Within r2SCAN-D4//ωB97X-D3(BJ), the gas-phase ligand exchange NiCp(NO) + AlCl3 → NiCl(NO) + AlCpCl2 (remark: not checked against measurements; spin-contaminated; one step's saddle wasn't found in DFT) is found to have a singlet TS enthalpy at 298 K with respect to the isolated reactants (step 1 of 2) of -27.3 kJ mol⁻¹.
a single Ag adatom on Pt(111) under 1.5% of biaxial compression was studied in PBEsol (remark: not checked against measurements), where its activation energy for adatom hopping along the easiest direction equals 0.118 eV.
Within HISS, an interstitial Pt atom (Pt(i)) in alpha-Al2O3 (R-3c, rhombohedral) (spin state with total moment 0 μB for defect charge +2 and 1 μB for defect charge +1) (remark: such values missed their lab check) is found to have a reorganisation energy λ for q = +2, starting at the q = +1 equilibrium geometry of 2.07 eV, a Huang–Rhys factor S for relaxation in charge state +2 from the geometry of charge state +1 of 88, an effective phonon energy ħΩ in charge state +2, along the +2/+1 configuration coordinate of 20 meV, a reorganisation energy λ for q = +1, starting at the q = +2 equilibrium geometry of 2.10 eV, a Huang–Rhys factor S for relaxation in charge state +1 from the geometry of charge state +2 of 81 and an effective phonon energy ħΩ in charge state +1, along the +2/+1 configuration coordinate of 22 meV.
Within PBEsol, the band of the antisymmetric deformation of CH3 bonded to N (mixed with the umbrella of CH3 bonded to N; the higher in wavenumber of 2 such; 2 modes per cell) at the reacting site after the step SiMe3(NMe2) → SiMe3* + NMe2* on bare monoclinic ZrO2(-111) (1.3 nm² cell) (remark: such values missed their lab check in r2SCAN+rVV10; the product may have lower forms) is found to have a mean harmonic wavenumber weighted by IR intensity of 1465 cm-1.
Within rev-vdW-DF2//r2SCAN+rVV10, the etch step (*Ge)2(*GeH)Ge(OH) + HBr(g) → (*Ge)2GeBr(OH) + *GeH2 (HBr breaking the Ge-Ge dimer bond) on Ge(100)-(2×1), with one OH and one H on each dimer, and every OH on the same side of the row (at the Ge that starts bonded to O at 1.80, Ge at 2.44, Ge at 2.45 and Ge at 2.51 Å, whose 2.51 Å bond breaks, 1.28 nm² cell) (remark: r2SCAN+rVV10 missed its lab check on barriers; a higher saddle may lie on the way) is found to have an energy of the transition state with respect to the infinitely separated reactants of 0.52 eV and an Ea,rev of 1.33 eV.
third transition state, F⁻(aq) cleavage of Ge-Si in GeH2(SiH3)-SiH3 (cluster model of SiGe) (6 further explicit waters, etchant at 1 mol/L, direct path with no adduct; at this point: H transfer) was studied in ωB97M-V/SMD//B3LYP-D4, where its intrinsic atomic orbital partial charge on the central germanium atom equals 0.65 e and its IAO charge on the leaving Si equals -0.05 e.
Within HSE06 ΔSCF on r2SCAN+rVV10 geometries, a surface O atom (bonded to 2 Hf, and to Co of the adsorbate; 0.1 Å above the adsorbate-free surface's top heavy atom) beside reacted dicobalt hexacarbonyl tert-butylacetylene (rearranged) on bare monoclinic HfO2(-111) (coverage 0.76 per nm²) (remark: its lab check passed, but had no case like this; other products may be lower; less sure, as electrons probably drifted into a level that the hole pulls down) is found to have a BE(O 1s) relative to E_vac of the surface prior to adsorption (single-line experimental calibration) of 534.88 eV and a ΔBE(O 1s) vs. the substrate peak of -0.61 eV.
Within DD-PBE0 on HSE06 geometries, B on Si's site next to Hf on Si's site in alpha-quartz SiO2 (P3221) (charge 0, spin 1/2, about C1 symmetry, nucleus: Hf with 4 O at 1.90 to 2.03 Å, part of the defect, 2.03 Å from the atom with the most spin) (remark: the isotropic part lacks core polarization) is found to have a ¹⁷⁷Hf Fermi contact hyperfine interaction of -4.16 MHz and a ¹⁷⁷Hf anisotropic hyperfine parameter b (A∥ = a + 2b) of 4.93 MHz.
Within r2SCAN on r2SCAN+rVV10 geometries, the reaction Si-O + H2 → Si-H + H-O of one molecule with one Si-O bond in amorphous Zn2SiO4 (lowest found in a search over such bonds) (remark: barely checked against measurements; a learned potential made the glass; probably about 0.2 eV too low, to judge by coupled cluster on molecules; the search is unsure in glasses with a metal; reducing the cations instead may be far more favourable; a higher saddle may lie on the way) is found to have an ETS (vs. free gas + empty glass) of 1.31 eV.
Within r2SCAN with half a core hole, an O atom (neighbours Zn at 1.89 Å (which has 4 O), Zn at 1.91 Å (4 O), In at 2.13 Å (6 O)) in amorphous In-Ga-Zn-O (In:Ga:Zn = 1:1:2) (undefected host, quenched structure no. 8, broadening width 1 eV, energies corrected to reproduce the experimental peak in ZnO) (remark: such values missed their lab check; a learned potential made the glass) is found to have an onset energy of the oxygen K-edge NEXAFS spectrum at the 0.25 Mb level of 531.77 eV, a center of mass of the O K-edge XAS spectrum between 528 and 548 eV of 538.44 eV, an O K-edge NEXAFS peak position (1st of 2) of 533.7 eV and an O K-edge XAS peak position (peak 2 of 2) of 537.4 eV.
an isolated Mg adatom at the A step of stepped Co(0001) (square microfacet) was studied in r2SCAN+rVV10 (remark: this method missed its lab check on metal adatoms), where its adsorption energy at the base of the step, with respect to an isolated atom (negative means binding) equals -2.642 eV.
Within HSE06 on r2SCAN geometries, an O atom (neighbours Zn at 1.88 Å (which has 3 O), Zn at 1.97 Å (4 O), In at 2.00 Å (4 O); 2.32 Å from the defect) at an O vacancy holding one H (charge 0; as H on metal; the missing O was bonded to 2 In and 1 Zn; nearest metals Zn at 1.9 Å, In at 1.9 Å, In at 2.9 Å, In at 2.9 Å and Ga at 3.2 Å) in amorphous In-Ga-Zn-O (In:Ga:Zn = 4:2:3) (remark: not checked against measurements; a learned potential made the glass; this form is never the stable one in HSE06) is found to have a ¹⁷O isotropic hyperfine coupling constant of -13.0 MHz, a ¹⁷O hyperfine tensor eigenvalue closest to zero of -3.5 MHz, an intermediate-magnitude principal component of the oxygen-17 hyperfine interaction of -4.1 MHz and an oxygen-17 principal hyperfine parameter A of largest magnitude of -31.4 MHz.
Within r2SCAN+rVV10, the etch step *GaBr + HBr(g) → *GaBr-Br + H (on 1 As), where Br is shared with Ga (HBr splitting its H-Br bond; once the site has reacted with 1 HBr) on bare (110) surface of GaAs (lateral cell size: 1.35 nm²) (remark: its k-points omit Γ, so the gap may be too wide) is found to have a theoretical electronic band gap of the thin slab prior to the step, with surface states included of 1.69 eV and a theoretical post-reaction thin-slab bandgap (products adsorbed, surface states included) of 1.64 eV.
Within HSE06 on r2SCAN+rVV10 geometries, antipolar orthorhombic (Pbca) HfO2 with uncompensated vacancies on 1.56% of the O sites (clamped to the polar phase's (001) plane at 0% biaxial strain, in its own lowest orientation, Hf32O63 cell) (remark: not checked against measurements) is found to have a HOMO energy relative to the polar Pca2_1 film, anion-aligned of -0.02 eV and a CBM relative to the polar Pca21 film's CBM, anion-aligned of 0.00 eV.
the gas-phase protolysis Ru(CH2CHCH2)2(cod) + N2H4 → Ru(CH2CHCH2)(NH2NH)(cod) + CH3CHCH2 (cod: 1,5-cyclooctadiene) was studied in PW6B95-D3(BJ)//ωB97X-D3(BJ) (remark: the same calculation in ωB97M-V missed its lab check on activation energies; a far lower saddle may exist), where its singlet TS enthalpy relative to isolated reactants (T = 298 K) equals 92.7 kJ mol⁻¹.
gaseous NbF5(thf) (name: pentafluoro(tetrahydrofuran)niobium) was studied in binary-encounter-Bethe (BEB) theory on Hartree-Fock orbitals with an ωB97M-V threshold (remark: not checked against measurements), where its total ionization cross section at an incident electron energy of 12 eV equals 0.0600 Å², its total ionization cross section at an incident electron energy of 15 eV equals 0.410 Å², its total ionization cross section at an incident electron energy of 20 eV equals 2.55 Å², its total ionization cross section at an incident electron energy of 30 eV equals 8.24 Å², its total ionization cross section at an incident electron energy of 50 eV equals 14.3 Å² and its total ionization cross section at an incident electron energy of 70 eV equals 16.8 Å².
Within HISS, the N_O substitutional defect near the Al2SiO5/GaN(0001) interface (a-Al2SiO5 on Ga-face GaN(0001), interface 1, 0.8 Å into the a-Al2SiO5, 2 Al + 1 Ga neighbours) (remark: one site in one model; shallow levels aren't counted) is found to have a most stable defect charge state with the Fermi energy at the valence-band maximum of GaN of 3 e and a stable charge state at the CBM of GaN of -1 e.
the aqueous cleavage of the Si-Si bond of SiH-Si at a corner of a ten-atom cage cut from silicon and capped with H, as on a (111) face (a cluster model of silicon) by OH⁻ with N(CH3)4⁺ (3 further explicit waters, etchant at 1 mol/L, its parts already together, associative path) was studied in PBE0-D3(BJ)/SMD//B3LYP-D4 (remark: this method missed its lab check; no saddle was found, so a constrained structure stands in for it), where its Gibbs free energy of TS2 (Si–Si bond cleavage) relative to the separated reactants at 25 °C equals 38.8 kJ mol⁻¹.
Within r2SCAN, InGaZnO4 (R3m) with Ce on 11.1% of the In sites (1.4×10²¹ cm⁻³) (crystal with Ga and Zn in separate layers, periodic array of neutral dopants, at the undoped r2SCAN lattice) (remark: not checked against measurements) is found to have an average relative change in lattice parameter for an unconstrained cell of 0.450 %, a stress-free strain along c of -0.095 %, a lattice strain perpendicular to the c axis upon cell relaxation of 0.723 %, a dopant-induced linear strain normalized to dopant density of 3.30 Å3 and a theoretical strain-only band gap change ΔEg on doping of -0.038 eV.
Within r2SCAN+rVV10, tetragonal (P42/nmc) ZrO2 co-doped with Y on 3.12% and Gd on 3.12% of the cation sites, with compensating vacancies on 1.56% of the O sites (zero pressure, one Zr30YGdO63 SQS) is found to have a mass density of 6.135 g cm⁻³ and an effective polar phonon frequency ω_eff of 225 cm-1.
the NH3-assisted oxidation by H2O2 in water of the Ge-Si bond in a Ge(SiH3)(OH)2-SiH3 cluster representing SiGe (3 extra explicit H2O, preassociated etchant at 1 mol/L, multistep oxidation) was studied in PBE0-D3(BJ)/SMD//B3LYP-D4 (remark: this method missed its lab check; the change with temperature is unreliable; ωB97M-V's barriers for Ge and SiGe are far above those from measured etch rates), where its log₁₀(k_TST/s⁻¹) per bond (80 °C, [preassociated etchant] = 1 M) equals 3.4.
Within r2SCAN on HSE06 geometries, the Na–Au complex (Na(i)–Au(Si)) in c-Si (charge +1, spin 1/2, about Cs symmetry, nucleus: Si with 4 Si at 2.35 to 2.47 Å and 1 Na at 2.77 Å, 4.46 Å from the atom with the most spin, mean of 2 alike) (remark: the ground state is unsure; the isotropic part lacks core polarization) is found to have a ²⁹Si Fermi contact term of -11.0 MHz and an anisotropic ²⁹Si hyperfine constant b (A∥ = a + 2b) of -2.51 MHz.
A Li-for-Cd substitution (LiCd) in Mg3CdTe4 (P-43m, cubic) (ordered phase of the alloy) was studied in r2SCAN+rVV10, where its number of unpaired electrons in the 0 charge state equals 1 and its number of unpaired electrons in the -1 charge state equals 0.0.
Within transition-state theory on ωB97M-V//r2SCAN+rVV10, the reaction PH2* → PH* + H* (decomposition of an adsorbed fragment; the group's H moves to a surface As atom that is three or more bonds from its site) at two bonded surface atoms (In-PH2 and As-H) on otherwise clean InAs(110) (1.57 nm² cell) (remark: r2SCAN+rVV10 missed its lab check on barriers; the surface rearranged as it relaxed) is found to have a decadic logarithm of the kinetic constant for passing over the barrier, k in s⁻¹, at 400 °C of -2.5, a decadic logarithm of the kinetic constant for passing over the barrier, k in s⁻¹, at 550 °C of 0.0 and a decadic logarithm of the kinetic constant for passing over the barrier, k in s⁻¹, at 700 °C of 1.8.
Within RPBE + harmonic transition-state theory on rescaled rev-vdW-DF2 geometries and vibrations, outward diffusion of F at the Al/Ir-terminated IrAl(110) surface (the most weakly bound atom of an adsorbed layer of 5.9 F atoms/nm² (3 per cell), with the others left on the surface, from its most stable site up to 2.15 Å deep to that on the surface) (remark: not checked against measurements; a whole plane shifted sideways, so it may depend on the slab's size; the saddle leads to a state with another adatom moved) is found to have a log₁₀(k/s⁻¹) at 200 °C of 12.5, a log₁₀(k/s⁻¹) at 300 °C of 12.6 and a log₁₀(k/s⁻¹) at 400 °C of 12.6.
V_O + H near the interface of o-Hf0.5Zr0.5O2(100) on amorphous SiO2 (5.7 Å into the a-SiO2 from interface 1) was studied in HSE06 (remark: one site in one model; not checked against measurements), where its binding energy (positive if bound) relative to interstitial H 2.8 Å into the amorphous SiO2 (Fermi level at the CBM of orthorhombic Hf0.5Zr0.5O2) equals -0.83 eV.
the reaction Rh(MeCp)(chd)* → Rh(chd)* + (MeCp)* on Rh(111) precovered with 5.7 NH per nm² (1.57 nm² cell, chd: 1,3-cyclohexadiene) was studied in harmonic transition-state theory on RPBE//rev-vdW-DF2 (remark: the barrier may be far too high, as the path may not begin at the reactant's lowest pose; DFT didn't follow the whole path; may be too fast, as any rise to the separated fragments isn't counted), where its log₁₀ of the reaction probability per gas-surface collision at 300 °C, without blocking by the layer equals -30.7.
Within PBEsol on HSE06 geometries, interstitial Cr in zinc-blende SiGe (F-43m) (an ordered alloy, charge +1, spin 5/2, about Td symmetry, nucleus: Si with 4 Ge at 2.39 to 2.47 Å and 1 Cr at 2.51 Å, 2.51 Å from the atom with the most spin, mean of 4 alike) is found to have a Voronoi spin population of the atom of 0.109 electrons.
A Pb-for-Ti substitution (PbTi) in rhombohedral BaTiO3 (R3m, rhombohedral) (at the chemical-potential limit giving the lowest formation energy, Δμ(Pb) = -1.38 eV, Δμ(Ti) = -8.87 eV (elemental references)) was studied in r2SCAN with HSE06 band edges (remark: not checked against measurements), where its charge-state 0 formation energy (EF at the VB maximum) equals 0.25 eV, its charge-state -1 formation energy (EF at the VB maximum) equals 3.33 eV, its charge-state -2 formation energy (EF at the VB maximum) equals 6.05 eV and its formation energy (EF = Eg/2) equals 0.25 eV.
Within HSE06 ΔSCF on r2SCAN+rVV10 geometries, an O atom (in C2H8NOTi; bonded to H and Ti) of the adsorbed product of the step (O)2Ti(NMe2)2* + H2O → (O)2Ti(NMe2)(OH)* + HNMe2 (earlier: Ti(NMe2)4 binds at O-H and loses NMe2 as HNMe2, then the grafted group loses NMe2 as HNMe2 to another O-H) on hydroxyl-covered anatase TiO2(001) with a terminal OH density of 4.7 × 10¹⁴ cm⁻² (at a coverage of 0.78/nm²) (remark: its lab check passed, but had no case like this; the real surface's full reconstruction is left out; one NMe2 had taken a further hydrogen beforehand, which the equation doesn't show; the product may have lower forms) is found to have a BE(O 1s) relative to E_vac of the surface prior to adsorption (single-line experimental calibration) of 537.66 eV and a ΔBE(O 1s) vs. the substrate peak of 1.90 eV.
Al(CH3CH(CH2)CH3)(acac) adsorbed on Al/Cu-terminated η2-CuAl(001) (axes b < c < a) (acac: acetylacetonate) was studied in r2SCAN+rVV10//rev-vdW-DF2 (remark: the same calculation in rev-vdW-DF2 missed its lab check), where its formation energy w.r.t. Al(s) + CH4(g) + H2O(g) + H2(g) equals 4.56 eV.
An O atom (bonded to 4 In; 3.44 Å from the defect) at an O vacancy (charge 0; the missing O was bonded to 1 In and 2 Ga; nearest metals In at 1.5 Å, Ga at 1.9 Å, In at 3.2 Å, Ga at 3.2 Å and Ga at 3.4 Å) in amorphous In-Ga-O with In:Ga = 2:1 was studied in r2SCAN (remark: not checked against measurements; a learned potential made the glass; includes a lasting rearrangement of the glass; with the core hole its sign may differ), where its initial-state chemical shift of the O 1s binding energy from its mean in the defect-free film equals 0.31 eV and its defect-induced initial-state shift in the O 1s binding energy of the same atom equals -0.09 eV.